- CePtSi [I41md]: r²SCAN unit-cell parameter a 4.122 angstrom, unit-cell parameter c 14.65 angstrom, density 9.691 g/cm^3, avg. NN distance rNN 2.651 angstrom, average distance from Pt to its 3 nearest neighbors 2.411 angstrom [observed: a = 4.202, c = 14.484 Å (LaPtSi type)]
- In2AlPBi2 [I-4m2]: r²SCAN unit-cell parameter a 4.467 angstrom, unit-cell parameter c 19.09 angstrom, density 6.152 g/cm^3, avg. NN distance rNN 2.682 angstrom, average distance from Al to its 4 nearest neighbors 2.736 angstrom
- Nb2SiC [P63/mmc]: r²SCAN unit-cell parameter a 3.227 angstrom, unit-cell parameter c 12.33 angstrom, density 6.745 g/cm^3, avg. NN distance rNN 2.324 angstrom, average distance from C to its 6 nearest neighbors 2.215 angstrom
- Ni2AsSe2, sheet: r2SCAN+D3(BJ) unit-cell parameter a 3.562 angstrom, avg. NN distance rNN 2.373 angstrom, vertical height h between the lowest and highest atoms 4.845 angstrom
- HfSc2Cu [P4/mmm]: r²SCAN unit-cell parameter a 3.170 angstrom, unit-cell parameter c 8.006 angstrom, density 6.852 g/cm^3, avg. NN distance rNN 2.908 angstrom, average distance from Cu to its 12 nearest neighbors 2.937 angstrom
- IrCo4 [C2/m]: GGA-PBEsol unit-cell parameter a 8.321 angstrom, unit-cell edge length b 2.553 angstrom, unit-cell parameter c 6.124 angstrom, density 12.71 g/cm^3, avg. NN distance rNN 2.440 angstrom, angle between the a and c axes of the conventional cell 120.7 degrees
- LaCuAuGe2 [I-4m2]: r²SCAN unit-cell parameter a 4.317 angstrom, unit-cell parameter c 10.48 angstrom, density 9.260 g/cm^3, avg. NN distance rNN 2.681 angstrom, average distance from Ge to its 5 nearest neighbors 2.545 angstrom
- Zr2B [R-3m]: r²SCAN unit-cell parameter a 3.205 angstrom, unit-cell parameter c 34.46 angstrom, density 6.282 g/cm^3, avg. NN distance rNN 2.505 angstrom, average distance from Zr to its 6 nearest neighbors 2.850 angstrom
- ferroelectric LiTaO3 [R3c]: HSE unit-cell parameter a 5.139 angstrom, unit-cell parameter c 13.78 angstrom, density 7.455 g/cm^3, avg. NN distance rNN 1.936 angstrom, average distance from Li to its 6 nearest neighbors 2.163 angstrom [observed: a = 5.154, c = 13.784 Å (298 K, melt Ta/Li ratio 1.000), density 7.45 g/cm³ (trigonal, single crystal, 298 K)]
- Ba2SrMgS4 [P2/m]: HSE unit-cell parameter a 7.367 angstrom, unit-cell edge length b 4.269 angstrom, unit-cell parameter c 7.397 angstrom, density 3.895 g/cm^3, avg. NN distance rNN 2.924 angstrom, angle between the a and c axes of the conventional cell 109.4 degrees
- TaSe2 [R-3m]: r2SCAN+D3(BJ) unit-cell parameter a 3.482 angstrom, unit-cell parameter c 19.25 angstrom, density 8.352 g/cm^3, avg. NN distance rNN 2.592 angstrom, average distance from Se to its 3 nearest neighbors 2.592 angstrom [observed: a = 3.428, c = 19.1 Å (3R, phase reported at Ta excess x 0.03-0.25), density 8.593 g/cm³ (CdCl2 type, powder, X-ray density)]
- Ta2Co3Ru [R-3m]: GGA-PBEsol unit-cell parameter a 4.739 angstrom, unit-cell parameter c 11.97 angstrom, density 13.68 g/cm^3, avg. NN distance rNN 2.515 angstrom, average distance from Ta to its 16 nearest neighbors 2.839 angstrom
- CaYSe2 [P4/mmm]: r²SCAN unit-cell parameter a 4.117 angstrom, unit-cell parameter c 5.817 angstrom, density 4.832 g/cm^3, avg. NN distance rNN 2.908 angstrom, average distance from Se to its 6 nearest neighbors 2.910 angstrom
- GeSi3 [I-42d]: HSE unit-cell parameter a 5.487 angstrom, unit-cell parameter c 10.98 angstrom, density 3.154 g/cm^3, avg. NN distance rNN 2.365 angstrom, average distance from Ge to its 4 nearest neighbors 2.400 angstrom
- HfTaS2Se2 [Cm]: r2SCAN+rVV10 unit-cell parameter a 13.60 angstrom, unit-cell edge length b 3.537 angstrom, unit-cell parameter c 6.164 angstrom, density 7.289 g/cm^3, avg. NN distance rNN 2.527 angstrom, angle between the a and c axes of the conventional cell 116.7 degrees
- MgAgP [P4/nmm]: r²SCAN unit-cell parameter a 3.958 angstrom, unit-cell parameter c 6.762 angstrom, density 5.115 g/cm^3, avg. NN distance rNN 2.618 angstrom, average distance from P to its 9 nearest neighbors 2.756 angstrom